KLiBaZnF₆ [F-43m] by HSE06 => calculated band-gap energy 8.29 eV
VSb2 [Fddd] by r²SCAN => N(E_F) with SOC 0.36 per eV per atom
LaY₂InC (lanthanum yttrium indium carbide) [P4/mmm] by r²SCAN => 5d-projected local density of states at the Fermi level per eV per lanthanum atom 0.18, 4f-projected local density of states at the Fermi level per eV per lanthanum atom 0.018, 4d-projected local density of states at the Fermi level per eV per yttrium atom 0.23, 5s-projected local density of states at the Fermi level per eV per indium atom 0.002, 5p-projected local density of states at the Fermi level per eV per indium atom 0.20, 2p-projected local density of states at the Fermi level per eV per carbon atom 0.13
Y₂HfNiCu₂Al₃ [Amm2] by r²SCAN => modulus of elasticity in shear 48.4 GPa, E-modulus 126 GPa, Poisson's ratio σ 0.30, mass per unit volume 6.47 g/cm3, inverse volume compressibility 103 GPa, elastic anisotropy index Aᵁ 1.6
Cs3NpCl6 [C2/m] by r2SCAN+rVV10 => heat of formation -2.40 eV per atom
LaY₂P (lanthanum yttrium phosphide) [R-3m] by r2SCAN+rVV10 => L* 71, CIELAB a* 4, b* coordinate in CIELAB colour space 1, CIELAB chroma 4
SrCrP₂O₇ [P2₁/c] by HSE06 => calculated band-gap energy 4.55 eV
CsSc₅S₈ (cesium scandium sulfide) [C2/m] by r²SCAN => heat of formation -2.17 eV per atom
Ca₂MnIr₄Ge₃ (calcium manganese iridium germanide) [P-4m2] by r²SCAN => Ge 4p orbital occupancy per atom 3.0, germanium 4p band centre (filled states only, Fermi level at zero) -4.16 eV
Si(SeO₃)₂ [P2₁/c] by r2SCAN+SOC => SOC-induced valence-band spin splitting 0.00 meV, valence-band spin-splitting coefficient α 0.00 eV Å, SOC-induced conduction-band spin splitting 0.00 meV, spin-splitting strength α in the conduction band 0.00 eV Å
La₂Zn₃Ge₄ (lanthanum zinc germanide) [Cmce] by r²SCAN => Drude plasma frequency 3.86 eV, RMS Fermi velocity 5.62 ×10⁵ m/s, ρ_0λ product 20.2 ×10⁻¹⁶ Ω m², lowest free-carrier plasma energy 2.48 eV, ħω_p (max) 5.25 eV, electrical resistivity times electron mean free path (ρ·λ) for transport along the best axis 11.7 ×10⁻¹⁶ Ω m²
Na₂LiCe₃S₆ (sodium lithium cerium sulfide) [C2/m] by r²SCAN => calculated minimum direct band gap 0.80 eV
intermetallic Hf₂NbCo₂ [Immm] by r²SCAN => resistivity × MFP, worst axis 14.5 ×10⁻¹⁶ Ω m²
CsKSnSeS₂ [C2/m] by r2SCAN+rVV10 => average net Bader charge per Cs atom 0.81 e, average net Bader charge per K atom 0.83 e, average net Bader charge per Sn atom 1.46 e, average net Bader charge per Se atom -0.99 e, average net Bader charge per S atom -1.06 e
Cs3GaSn4 [Pmmn] by r²SCAN => Sn 5s orbital occupancy per atom 1.6, tin 5s band centre (filled states only, Fermi level at zero) -6.99 eV, Sn 5p orbital occupancy per atom 2.8, tin 5p band centre (filled states only, Fermi level at zero) -2.40 eV
Ba₄Sb₂O [I4mm] by r2SCAN+rVV10 shifted to the HSE06 gap => n_o(589 nm) 3.21, refractive index along the c axis at 589 nm 3.79
MgCoNi [Imma] by r²SCAN => heat of formation -0.07 eV per atom
Ba₂NiAsN [P4/mmm] by r²SCAN => real permittivity ε′ at 633 nm 4.6, imaginary part of the relative permittivity at 633 nm 3.6
Cu5(NH3)4(CN)6 [P21/c] by r2SCAN+rVV10 => linear pressure coefficient of E_g 65.7 meV/GPa, calculated band-gap deformation potential dE_g/d ln V -1.45 eV, calculated volume deformation potential of the minimum direct band gap -1.68 eV, inverse volume compressibility 22.0 GPa
CuGa [C2/m] by r²SCAN => C44 55.3 GPa, C55 69.5 GPa, C66 63.0 GPa, C15 7.9 GPa, C25 -5.6 GPa, C35 -0.7 GPa
La2AcGaN4 [Cmcm] by r²SCAN => Ga 4p orbital occupancy per atom 1.0, Ga 4p-band center vs. VBM (occupied states) -3.10 eV, Ac 6d orbital occupancy per atom 1.3, Ac 6d-band center vs. VBM (occupied states) -2.12 eV, Ac 5f orbital occupancy per atom 0.4, Ac 5f-band center vs. VBM (occupied states) -2.11 eV
intermetallic Y₄RuRh₂ [I4/mmm] by r²SCAN => imaginary part of the interband dielectric function at 0.5 eV 47, imaginary part of the interband dielectric function at 0.75 eV 36, imaginary part of the interband dielectric function at 1 eV 39, imaginary part of the interband dielectric function at 1.25 eV 29, imaginary part of the interband dielectric function at 1.5 eV 18, imaginary part of the interband dielectric function at 2 eV 12
K3SiH7 [C2/m] by r²SCAN => V_zz at the Si nucleus 1.12 ×10²¹ V/m², Si-site field-gradient asymmetry parameter 0.03
PrVO₃ (praseodymium vanadium oxide) [P2₁/c] by r2SCAN+U => modulus of elasticity in shear 78.3 GPa, E-modulus 206 GPa, Poisson's ratio σ 0.31, mass per unit volume 6.62 g/cm3, inverse volume compressibility 182 GPa, elastic anisotropy index Aᵁ 0.34 [experiment: PrVO3 (perovskite, Pnma): density = 6.759 g/cm³ (from unit-cell volume)]